First-principles data

We ran GFN1-xTB (tight binding) on Ga7AlAs7Bi (R3m) and found that its average volume per atom is 25.3 Å3/atom.

When ordered In2.5Ga0.5S4 (I-4) (uniaxial strain ε = +2% along [110]) is calculated with PBEsol, the average volume per atom is 23.0 Å3/atom.

When AlAu2Cd (Cm) is calculated with PBEsol, the average volume per atom is 17.4 Å3/atom.

When ordered Mg0.25Cd0.75S0.75Se0.25 (P3m1) (+1.2% (0001) biaxial strain) is calculated with PET-MAD-S 1.6 (machine-learned potential), the average volume per atom is 25.8 Å3/atom.

When AgAlSeS (P3m1) is calculated with PBEsol, the average volume per atom is 19.3 Å3/atom.

When AgBaO2 (P4/mmm) is calculated with OFR2, the average volume per atom is 16.3 Å3/atom.

We ran r²SCAN on ZnIr2V (P4/mmm) (-2% (001) biaxial strain) and found that its average volume per atom is 13.5 Å3/atom.

We ran MACE-MPA-0 (machine-learned potential) on CdSb2 (I4122) and found that its average volume per atom is 33.7 Å3/atom.

When SnSi2 (C2/m) is calculated with GFN1-xTB (tight binding), the average volume per atom is 24.9 Å3/atom.

We ran MACE-MPA-0 (machine-learned potential) on ZnAg2 (I4/mmm) (+1.2% (100) biaxial strain) (remark: doubtful: it relaxed to a cell whose proportions differ from the given one's by over 8%) and found that its average volume per atom is 16.9 Å3/atom.

When SnInNb6 (Pm-3) (uniaxial strain ε = +1% along [001]) is calculated with PBEsol, the average volume per atom is 18.3 Å3/atom.

When MnPdLaGe2 (I-4m2) (pressurized to 5 GPa) is calculated with MACE-MPA-0 (machine-learned potential), the average volume per atom is 18.7 Å3/atom.